Computed values

crystal	symmetry	theory	result
Ca3Ni2O6	I4/mmm	r²SCAN+U	average Bader volume per Ca atom 11.5 Å3; average Bader volume per Ni atom 8.5 Å3; average Bader volume per O atom 13.0 Å3
orthorhombic Ir11Mg6B6	Pmmm	r²SCAN	average Bader volume per Mg atom 5.1 Å3; average Bader volume per Ir atom 20.1 Å3; average Bader volume per B atom 6.6 Å3